BaIrO$_3$ (barium iridate) (C2/c), As substitutional on O (As$_{O}$) (site 5 of 5), site fraction 1/18
functional: SevenNet-0 (machine-learned potential)
substitution energy E$_{sub}$: 3.80 eV

Si$_3$Ge$_2$Sn(010) surface (Cm), H-terminated 6.0 Å slab
functional: vdW-DF2
remark: doubtful: it includes the strain energy of another functional's geometry
surface energy γ relative to the bulk crystal and gas-phase H$_2$: 0.241 J/m²